Computed values

formula & symmetry & system & method & unpaired electrons (charge +1) & unpaired electrons (charge 0) & unpaired electrons (charge -1) \\
\hline
tetragonal CuMg2GaS4 & I-42m & H at an interstitial site & r2SCAN with HSE06 band edges & 0.00 & 1 & 0.00 \\